| Formula | Symmetry | System | Method | Remark | Ionization potential [eV] |
|---|---|---|---|---|---|
| orthorhombic Ba2MgP2 (barium magnesium phosphide) | Cmc2_1 | (100) facet, 6.6 Å thick layer | BEEF-vdW | - | 3.42 |
| MgV2O2F8 | - | neutral vacancy on the fluorine sublattice (site 2 of 3) in a sheet, 26-atom supercell | HSE06 | doubtful | 7.25 |
| tetragonal AgCu2PSe4(100) slab | I-42m | 5.7 Å thick layer | LDA | - | 5.28 |
| orthorhombic K2CuVSe4 (potassium copper vanadium selenide) | Fddd | (100) facet, 6.9 Å thick layer | HSE06 | doubtful: the run may have ended in a false, metastable or unconverged electronic or spin state | 4.44 |
| orthorhombic silicon monotelluride | Cmc2_1 | sheet, N = 3 layers | rVV10 | - | 4.57 |
| tetragonal Na2LiPSe4(100) slab | I-4 | 7.1 Å thick layer | PBEsol+D3(BJ) | - | 5.72 |
| trigonal Li2SrSe2 (lithium strontium selenide) | P-3m1 | (11-20) facet, 8.6 Å thick layer | HSE12s | - | 5.39 |
| tetragonal CdSnZn2Te4 (cadmium tin zinc telluride) | I-4 | (100) facet, 9.8 Å thick layer | LDA | - | 5.17 |